DFT results

crystal & symmetry & theory & electrons per atom (filled shells, Ba 5p) & band centre from the Fermi level (filled shells, Ba 5p) [eV] & electrons per atom (filled shells, Al 3p) & band centre from the Fermi level (filled shells, Al 3p) [eV] \\
\hline
ordered Ba$_{0.25}$Sr$_{0.75}$Al$_{2}$ & R3m & r²SCAN & 5.9 & -13.51 & 2.5 & -2.42 \\